First-principles data

crystal, case, method, remark, bond length O-Hf [Å], bond length O-Si (to the adsorbate) [Å], shortest hydrogen-bond length from H to its acceptor (accepted from O) [Å]
"hydroxylated monoclinic HfO2(-111), with 2.3 terminal OH, 2.3 bridging OH and 2.3 H2O per nm²", "surface O atom (bonded to Hf, and to Si of the adsorbate; accepting 2 H bonds from O; 0.4 Å below the adsorbate-free surface's top heavy atom) beside reacted SiCl4 (split into Cl3Si (on Hf and O) and Cl (with no bond to the surface)), coverage 0.76 per nm²", r2SCAN+rVV10, other products may be lower, 2.09, 1.63, 1.91